r2SCAN+rVV10 predicts that gallium and vanadium co-doped HfO2, monoclinic P21/c polymorph, 9.38% and 9.38% of cation sites respectively (fully relaxed, single Hf26Ga3V3O64 SQS) has a mean atomic charge of Ga from Bader analysis of 2.01 e, a mean atomic charge of Hf from Bader analysis of 2.72 e, a mean atomic charge of V from Bader analysis of 2.36 e and a mean atomic charge of O from Bader analysis of -1.31 e.